Calculated properties

* magnesium zinc vanadium oxide MgZnV2O6 (space group Amm2, no. 38), spins parallel: hybrid DFT (HSE06) magnetic moment per atom 0.20 μ_B/atom